Within HSE06, β-Ti4Bi2O11 is found to have a minimum distance from Ti to its nearest neighbors of 1.783 angstrom and a maximum first-shell bond length around titanium of 2.269 angstrom.